First-principles data

Cu2SnV3(PO4)6 [P1, no. 1]
functional: r²SCAN+U
E_above_hull: 29 meV per atom
crystal density: 3.62 g/cm³
E_form (SOC): -2.272 eV atom⁻¹

Rb3SrPb2F9 [P-3m1, no. 164]
functional: DFT-r2SCAN
mh* (ab plane): 1.0 m0
hole eff. mass (c direction): 1.2 m0

Fe9Ge [C2/m, no. 12]
functional: DFT-r2SCAN
mean atoms-in-molecules (AIM) basin volume for Fe: 11.5 Å³
mean atoms-in-molecules (AIM) basin volume for Ge: 14.6 Å³

CaNiRhSi2 [I-4m2]
functional: DFT-r2SCAN
ρλ along the worst axis: 14.6 ×10⁻¹⁶ Ω m²

Fe3RhIr2 [Cmmm]
functional: DFT-r2SCAN
enthalpy of formation: -0.21 eV atom⁻¹

Pd3Sb [Pmmn]
functional: DFT-r2SCAN
Pd 4d contribution to N(EF) in states per eV per Pd atom: 0.39
Sb 5s contribution to N(EF) in states per eV per Sb atom: 0.13
Sb 5p contribution to N(EF) in states per eV per Sb atom: 0.51

C22H20F4I2N4O2 [P-1]
functional: r²SCAN+rVV10
bulk modulus B0: 13 GPa

Cs2NaRh3F12 [R-3m]
functional: DFT-r2SCAN
shortest Rh–F bond length: 1.96 Å
shortest Na–F bond length: 2.25 Å
shortest Cs–F bond length: 3.07 Å

Ag5O2(PO4)2 [P-1, no. 2]
functional: DFT-r2SCAN
shortest P–O bond length: 1.52 Å
shortest Ag–O bond length: 2.03 Å

Sc4SnC2Te [P-6m2, no. 187]
functional: DFT-r2SCAN
ρλ along the worst axis: 241 ×10⁻¹⁶ Ω m²

BaNiZn3 [Cmcm, no. 63]
functional: DFT-r2SCAN
shortest Ni–Zn bond length: 2.43 Å
shortest Ba–Zn bond length: 3.19 Å

SrCu2 [I41/amd, no. 141]
functional: DFT-r2SCAN
bare plasma frequency ωpl: 4.47 eV
RMS Fermi velocity: 6.37 ×10⁵ m/s
resistivity–mean free path product (ρλ): 17.3 ×10⁻¹⁶ Ω m²
lowest plasma frequency ωp: 3.89 eV
ωp,max: 5.46 eV
product of bulk resistivity and mean free path (ρ0λ) along the optimal axis: 11.2 ×10⁻¹⁶ Ω m²